First-principles data

| crystal | space group | case | theory | remark | bulk modulus [GPa] |
|---|---|---|---|---|---|
| Rb2InH5 | P4/mmm | - | PBEsol | - | 17 |
| LiSbF6 | Fm-3m | - | SevenNet-l3i5 (machine-learned potential) | - | 30 |
| Zr3Ni | Pm-3n | - | MACE-MPA-0 (machine-learned potential) | - | 99 |
| MgSn2Sb2 | R-3m | - | PBEsol | - | 47 |
| Ti<sub>3</sub>Nb<sub>3</sub>Pt<sub>2</sub> | Pmm2, No. 25 | - | r²SCAN | - | 196 |
| NbAuGa | P-6m2, No. 187 | - | PET-MAD-S 1.6 (machine-learned potential) | - | 170 |
| Sc2PSb | P63/mmc | on the lattice of Sc2PBi | HSE06 | - | 76 |
| FePdNi | Ama2, No. 40 | - | PET-OMat-S (machine-learned potential) | - | 159 |
| C<sub>4</sub>H<sub>12</sub>Br<sub>2</sub>CuN<sub>20</sub> | P4nc, No. 104 | lattice fixed to that of C<sub>4</sub>H<sub>12</sub>Cl<sub>2</sub>CuN<sub>20</sub> | rVV10 | - | 30 |
| WNi<sub>8</sub> | I4/mmm, No. 139 | - | MEAM (force field) | - | 233 |
| LaScPtCoZn<sub>4</sub> | Amm2, No. 38 | - | PET-OMat-S (machine-learned potential) | - | 82 |
| HfPdFeGa | F-43m, No. 216 | - | r²SCAN | not the ground state | 146 |
| Sc<sub>5</sub>As<sub>4</sub>S | I4/mmm, No. 139 | - | PBEsol | - | 95 |
| Y2Ir2Co | Immm | - | PET-OMat-S (machine-learned potential) | - | 125 |
| LiNaAl<sub>2</sub>Se<sub>4</sub> | I-42m, No. 121 | lattice fixed to that of LiAgAl<sub>2</sub>Se<sub>4</sub> | PET-MAD-S 1.6 (machine-learned potential) | - | 47 |
| LiCd<sub>2</sub>InTe<sub>4</sub> | I-42m, No. 121 | - | PET-OMAD-S (machine-learned potential) | - | 30 |
| InAl4Sb2As3 | I-4m2 | - | r²SCAN | - | 63 |
| HfSeS<sub>4</sub> | P2/m, No. 10 | - | PET-OMAD-S+D3(BJ) (machine-learned potential) | - | 46 |
| Ag2SrO2 | P-3m1 | - | MACE-MPA-0 (machine-learned potential) | - | 82 |
| Co<sub>4</sub>PdNi | P-6m2, No. 187 | - | PBEsol | - | 228 |
| rhombohedral Ba2AuN | R3m | - | MACE-MPA-0 (machine-learned potential) | - | 36 |
| Pb<sub>2</sub>CdTe<sub>3</sub> | I4/mmm, No. 139 | - | SevenNet-0 (machine-learned potential) | - | 29 |
| SrMoFeP2 | I-4m2 | - | r²SCAN | - | 88 |
| HfZrAg | P4/mmm, No. 123 | - | PBEsol | - | 119 |
| Hf2Si5C7 | R3m | - | PET-OMat-S (machine-learned potential) | - | 176 |
| Mn<sub>5</sub>FeCo<sub>6</sub> | Cmmm, No. 65 | - | MEAM (force field) | - | 183 |
| Sc3Ag2Hg | P4/mmm | - | PBEsol | - | 91 |
| CdTiCl6 | R-3 | - | PET-OMat-S (machine-learned potential) | - | 19 |
| Cs<sub>2</sub>SeI<sub>6</sub> | Fm-3m, No. 225 | - | N12 | - | 7 |
| Ba<sub>5</sub>Si | P4/mmm, No. 123 | - | PET-OMat-S (machine-learned potential) | - | 11 |
| Ta6Zr6PdPt3 | R3 | - | MACE-MPA-0 (machine-learned potential) | - | 175 |
| CdCoOS | P4/nmm, No. 129 | - | CHGNet 0.3.0 (machine-learned potential) | - | 43 |